Within HSEsol, an ultrathin sheet of Pt1 Se2 (180°-twisted bilayer with Se directly above non-interfacial Se) is found to have a calculated smallest direct gap of 1.554 eV.
Within r²SCAN, an ultrathin sheet of In1 Te1 (two stacked monolayers, same orientation, tellurium over hollow sites) is found to have a calculated smallest direct gap of 1.459 eV.